We ran DFT (PBEsol) on RuTl2Cl2Br4(110) surface [#12] (11.3 Å thin film) and found that its magnetization M is 0.22 Bohr magnetons per atom.
We ran DFT (r2SCAN) on a (10-10) thin film of PrCd2 intermetallic (around 9 Å in thickness) and found that its magnetization M is 1.07 Bohr magnetons per atom.
When Ti2MnTe6 [C2/m] is calculated with rVV10, the magnetization M is 0.34 Bohr magnetons per atom.
We ran DFT (r2SCAN) on the (110) surface plane of MnGaB (manganese gallium boride) [#65] (11.1 Å thin film) and found that its magnetization M is 0.71 Bohr magnetons per atom.
We ran MS2 on Ba2LaFeO6 [Fm-3m] (remark: not the ground state) and found that its magnetization M is 0.30 Bohr magnetons per atom.
When Ti2CoGa3 [P63/mmc] is calculated with DFT (LDA), the magnetization M is 0.24 Bohr magnetons per atom.
When the (11-20) surface of U2AsN2 [P-3m1] (7.6 Å film) is calculated with TM, the magnetization M is 0.60 Bohr magnetons per atom.
We ran BEEF-vdW on the (11-20) surface plane of BaRhBiO6 (barium rhodium bismuth oxide) [#149] (8.1 Å thin film) and found that its magnetization M is 0.07 Bohr magnetons per atom.
When the (11-20) surface plane of IrCo2Pt intermetallic [#166] (5.3 Å thin film) is calculated with hybrid DFT (HSE06), the magnetization M is 1.41 Bohr magnetons per atom.
We ran DFT (PBEsol) on the (10-10) surface plane of MoCo5 intermetallic [#189] (15.1 Å thin film) and found that its magnetization M is 0.73 Bohr magnetons per atom.
When Fe7Si [I4/mmm] is calculated with DFT (PBEsol), the magnetization M is 1.69 Bohr magnetons per atom.
When CrAu8 [I4/mmm] is calculated with r2SCAN+rVV10, the magnetization M is 0.50 Bohr magnetons per atom.